r²SCAN run on ordered Si0.5Sn0.5 (space group P3m1) finished: heat of formation = 0.18 eV atom⁻¹
PBE+D3(BJ) run on NbSSe (space group R3m) finished: volume = 19.8 Å³/atom
WC run on AlGa4 (space group P4/nbm), on the lattice of InGa4 finished: calculated VBM–CBM gap = 0.00 eV
rVV10 run on Al2AgCo (space group P4/mmm) finished: total magnetic moment per atom = 0.13 μB per atom
r²SCAN run on WSiC2 (space group Cm) finished: a-axis length = 14.35 Å, lattice constant b = 3.111 Å, lattice constant c = 6.409 Å, density ρ = 8.426 g/cc, mean NN distance = 1.910 Å, angle between the a and c axes of the conventional cell = 102.7 °
r2SCAN+rVV10 run on Pb2Si4C5Ge (space group P3m1) finished: electronic DOS in a window of about ±0.4 eV centered on the Fermi energy = 0.138 states/eV per atom
vdW-DF-cx run on Zn2Au (space group I4/mmm), uniaxial strain ε = +1.5% along [110] (remark: without LO-TO splitting) finished: highest-frequency Γ mode without LO–TO splitting = 225 cm^-1
PBEsol run on MoW2O9 (space group P-3m1) finished: a-axis length = 5.377 Å, lattice constant c = 6.585 Å, density ρ = 6.119 g/cc, mean NN distance = 1.899 Å